Computed values

## WSnO3 (P-1)
r2SCAN+rVV10 results
formation energy per atom: -1.8 eV per atom

## AgCrF5 (Pmmm)
r2SCAN+U results
density: 4.34 g cm⁻³
total DOS at the Fermi energy: 0.035 per eV per atom

## FeMnCsSe3 (Ama2)
r2SCAN+rVV10 results
density: 4.70 g cm⁻³
atomisation energy per atom: 3.79 eV per atom

## Fe3CoO6 (Pna21)
r2SCAN results
density: 5.31 g cm⁻³
energy relative to competing phases: 33 meV atom⁻¹
atomisation energy per atom: 5.14 eV per atom

## Ba2InO3Br (P4/nmm)
r2SCAN+rVV10 results
shear elastic modulus: 36 GPa
elastic modulus (E): 91 GPa

## TlVCl3 (P63/mmc)
r2SCANh results
magnetic moment per atom: 0.0 μ_B/atom

## AlW2VB4 (Pmmm), no spin
r2SCAN results
density: 10.30 g cm⁻³
atomisation energy per atom: 6.60 eV per atom
total DOS at the Fermi energy: 0.25 per eV per atom

## LuAuPb (Pnma), no spin
r2SCAN results
formation energy per atom: -0.5 eV per atom

## SrLa2Se4 (P2/m)
HSEsol results
calculated Eg^dir: 2.15 eV
density: 4.90 g cm⁻³

## Ni5Zn2Ge (Pmm2)
r2SCAN results
shear elastic modulus: 55 GPa
elastic modulus (E): 150 GPa

## HfOF2 (P21/c)
PBE results
magnetic moment per atom: 0.0 μ_B/atom

## rock-salt LaP (Fm-3m)
BEEF-vdW results
magnetic moment per atom: 0.0 μ_B/atom

## ordered Cs3LaI3.5Br2.5 (P1)
r2SCAN+rVV10 results
formation energy per atom: -2.0 eV per atom

## MgSiSe3 (C2/m)
HSE06 results
calculated Eg^dir: 3.39 eV

## WB6 (Pm-3m)
r2SCAN results
magnetic moment per atom: 0.5 μ_B/atom

## Be3BO3F3 (Cmc21)
DD-r2SCANH results
offset of the lowest direct gap above the band gap computed with DD-r²SCANH: 0.00 eV

## PdBi2Li8O10 (C2/m)
r2SCAN results
formation energy per atom: -1.6 eV per atom

## TlCoTi2O6 (P-31m)
r2SCAN results
formation energy per atom: -2.4 eV per atom

## CdRbSb (P4/nmm)
r2SCAN+rVV10 results
density: 5.27 g cm⁻³
energy relative to competing phases: -102 meV atom⁻¹
atomisation energy per atom: 2.16 eV per atom

## Li3PSe4 (P-43m)
HSEsol results
calculated band gap Eg: 1.4 eV

## ullmannite-type IrBiTe
r2SCAN+rVV10 results
magnetic moment per atom: 0.0 μ_B/atom

## MoYN3 (Pna21)
HSE06 results
calculated Eg^dir: 2.19 eV

## EuBiB2O6 (R-3)
PBEsol results
ΔE(f → empty bands) in the Hubbard-I limit: 8.6 eV

## GaRh2 (P-62m)
PBE results
density: 10.35 g cm⁻³
atomisation energy per atom: 4.95 eV per atom
total DOS at the Fermi energy: 1.34 per eV per atom

## GeClF3 (Cmc21)
r2SCAN+D4 results
density: 2.87 g cm⁻³
energy relative to competing phases: 19 meV atom⁻¹

## RuEu2Ge (Amm2)
r2SCAN+U, with Eu²⁺ and U = 5 eV results
position of the lowest unoccupied 4f level (r2SCAN+U): 8.8 eV
position of the highest occupied 4f level (r2SCAN+U): -1.5 eV

## Ag3Ni2F7 (Cm)
r2SCAN+U results
density: 6.27 g cm⁻³
energy relative to competing phases: 12 meV atom⁻¹

## InOI (Pmmn)
HSE06 results
calculated Eg^dir: 2.25 eV

## TaBr2F2 (Cmce)
r2SCAN+rVV10 results
max. atomic moment: 0.42 μ_B
net magnetization: 0.00 T
FM stabilisation energy against the most favourable competing order: -33 meV per magnetic atom

## MnAgCs2F6 (P42/mnm)
r2SCAN results
magnetic moment per atom: 0.4 μ_B/atom

## FeO (P-1)
r2SCAN results
formation energy per atom: -1.3 eV per atom
experiment: FeO (Fm-3m): formation enthalpy -271.9 kJ/mol, or -1.409 eV/atom (298 K)

## Sn2AcKO6 (P4/mmm)
r2SCAN+rVV10 results
density: 7.34 g cm⁻³
energy relative to competing phases: -51 meV atom⁻¹
atomisation energy per atom: 5.35 eV per atom